First-principles data

DFT-r2SCAN run on HfTiMoCo (F-43m), (110)-oriented surface, 4.4 Å thick film finished: theoretical bandgap energy = 0.0 eV
DFT-PBEsol run on MoPt6Ni5 (Cmmm), Ga substituting for Pt (next to 2 Mo, 6 Ni and 4 Pt), 1 in 18 (remark: doubtful) finished: cell spin magnetic moment = 4.58 μB
MS-PBEl run on Mg8Ga (I4/mmm) (remark: doubtful: it includes the strain energy of another functional's geometry) finished: E_f = 0.0 eV per atom
DFT-PBEsol run on Sc5P4O (I4), point defect La_Sc (13-fold site), 1 in every 15 substituted finished: substitution energy E_sub = 0.8 eV
DFT-r2SCAN run on GdTlS2 (R-3m), neutral point defect Tl_i, calculated in a cell of 28 atoms finished: theoretical largest E_g near the Fermi energy = 1.234 eV, theoretical energy of the lowest unoccupied state relative to the highest occupied state = 0.000 eV
r2SCAN+rVV10 run on Mo2C (P-31m), point defect Co_Mo, 1 in every 18 substituted finished: substitution energy E_sub = 1.1 eV
DFT-r2SCAN run on HfZrN2 (P-6m2), point defect C_N, C doping level: 5.56% finished: unit-cell parameter a = 3.169 angstrom, c-axis lattice parameter = 5.465 angstrom, average of the 6 shortest interatomic distances from the doping site = 2.275 angstrom, atomic volume change ΔΩ/Ω_0 = 0.447 %
DFT-r2SCAN run on Zr5Si3N (P6_3/mcm), point defect Hf_Zr (8-fold site), 1 in every 20 substituted finished: density of states N(E) averaged over approximately E_F ± 0.4 eV = 0.407 states/eV per atom
DFT-r2SCAN run on CoIn2, (101) surface slab, approximately 8 Å thick, with Ir on the outermost Co sites (remark: doubtful: the cells may be in different spin or electronic states, so their differences needn't come from the stated change) finished: density of states N(E) averaged over approximately E_F ± 0.2 eV = 0.436 states/eV per atom
DFT-PBEsol run on CaMg3Cu3 (P6_3/m) (remark: without LO-TO splitting) finished: highest optical phonon frequency at Γ = 276 1/cm
DFT-HSE06 run on Ca2Ga2O5 (Ima2), Co substituting for Ga (4-fold site), 25% Co (remark: doubtful) finished: theoretical largest E_g near the Fermi energy = 3.248 eV, theoretical energy of the lowest unoccupied state relative to the highest occupied state = 3.248 eV
r2SCAN+rVV10 run on WTiMo2S8 (Imm2), neutral W-on-Mo antisite, 24-atom cell finished: density of states N(E) averaged over approximately E_F ± 0.4 eV = 0.252 states/eV per atom
DFT-r2SCAN run on ZrTa2 (Fd-3m), neutral Zr-on-Ta antisite, 24-atom cell, Zr-rich finished: energy of formation = 0.7 eV
HISS run on rock salt SnSe, point defect Zn_Sn, 1 in every 16 substituted finished: theoretical largest E_g near the Fermi energy = 0.255 eV, theoretical energy of the lowest unoccupied state relative to the highest occupied state = 0.255 eV [experiment: undoped SnSe (B29, Pnma): band gap = 0.88 eV]
DFT-HSE06 run on HfPt3Pd4 (Immm), (100) surface, 9.8 Å film finished: density of states N(E) averaged over approximately E_F ± 0.2 eV = 0.532 states/eV per atom
DFT-HSE06 run on MoNi2Zn (P4/mmm), (110)-oriented surface, 9.3 Å thick film finished: vacuum work function = 4.4 eV
DFT-HSE06 run on HfZr3Pd2 (P4mm), (110) surface, 9.3 Å film finished: density of states N(E) averaged over approximately E_F ± 0.2 eV = 0.524 states/eV per atom
DFT-r2SCAN run on BaZnGa (P63/mmc), (11-20) surface, 6.5 Å film finished: surface energy = 0.7 J/m²
DFT-HSE06 run on FeV2O4 (Fd-3m), point defect Mn_V, 1 in every 8 substituted (remark: doubtful: the run may have ended in a false, metastable or unconverged electronic or spin state) finished: density of states N(E) averaged over approximately E_F ± 0.4 eV = 0.095 states/eV per atom, spin polarization near the Fermi level = 100 %, maximum site-projected spin moment = 4.160 μB
DFT-r2SCAN run on K2CuO2 (I4/mmm), (100)-oriented surface, 7.7 Å thick film finished: mean NN distance = 2.061 angstrom, film thickness (nucleus to nucleus) = 5.826 angstrom, shortest interatomic distance = 1.695 angstrom
TM run on Ti4AuC2Sb (P-6m2) finished: density of states N(E) averaged over approximately E_F ± 0.4 eV = 0.648 states/eV per atom
DFT-PBEsol run on Ba2ZrRuO6 (I4/mmm), F substituting for O, 1 in 18 finished: density of states N(E) averaged over approximately E_F ± 0.4 eV = 0.318 states/eV per atom, spin polarization near the Fermi level = -60.88 %, cell spin magnetic moment = 5 μB, maximum site-projected spin moment = 1.070 μB
DFT-r2SCAN run on Ti2Mo4Si5 (C2/c), point defect As_Si (next to 6 Mo, 3 Si and 1 Ti), 1 in every 20 substituted finished: substitution energy E_sub = 0.8 eV
BEEF-vdW run on RhMnSe4 (P-1) finished: density of states N(E) averaged over approximately E_F ± 0.4 eV = 0.489 states/eV per atom, spin polarization near the Fermi level = 4.43 %, maximum site-projected spin moment = 2.964 μB
DFT-PBEsol run on TaW2B4 (Immm) finished: lowest optical phonon frequency at Γ (imaginary shown as negative) = 131.2 1/cm
vdW-DF-cx run on W2TiSiC4 (P3m1), point defect B_C (next to 4 W), 1 in every 16 substituted (remark: doubtful: the average over energy may be far from the value at the Fermi level itself, and can even change the other way) finished: density of states N(E) averaged over approximately E_F ± 0.4 eV = 0.400 states/eV per atom
DFT-r2SCAN run on Sr2Ti2Bi2OF2 (I4/mmm), (100)-oriented surface, 4.1 Å thick film finished: surface energy = 0.8 J/m²
rev-vdW-DF2 run on BaSrBi4O8 (Cm) finished: alloy formation enthalpy from the C2/m parent compounds SrBi2O4 and BaBi2O4 = 3.118 meV per atom
HISS+SOC run on NaAgF2 (R-3m), (100) surface, 13.6 Å film finished: ionisation energy = 7.4 eV
HLE17 run on MgSO4 (Pmn2_1), point defect Ag_Mg, 1 in every 4 substituted finished: cell spin magnetic moment = 0.999 μB, maximum site-projected spin moment = 0.403 μB
DFT-HSE06 run on In3Ga4Sb7 (I-4m2), neutral point defect Vac_Sb (site 3 of 4), calculated in a cell of 28 atoms finished: theoretical energy of the lowest unoccupied state relative to the highest occupied state = 0.000 eV
PET-OMat-S (machine-learned potential) run on Co3NiGe8 (C2) finished: shear modulus (VRH average) = 56.51 GPa, VRH-averaged elastic modulus E = 146.4 GPa, Poisson's ratio (Hill) = 0.295, longitudinal wave speed c_L in a polycrystal = 5.041 km/s, polycrystalline transverse sound velocity = 2.717 km/s, θ_D^el = 368.1 K